First-principles data

amorphous InGaZnO<sub>4</sub> generated with a cooling rate of 270 K/ps, Zn atom (bonded to 5 O; 3.64 Å from the defect) at interstitial H (charge -1; as H on metal; nearest metals Zn at 1.7 Å, In at 1.8 Å, Ga at 2.5 Å, Zn at 3.3 Å and Zn at 3.3 Å)
functional: LAK on r²SCAN geometries
remark: such values missed their lab check; a learned potential made the glass; usually not the lowest form at this charge; the sign means little, as η is near 1
C_Q (e²qQ/h) of ⁶⁷Zn: 6.7 MHz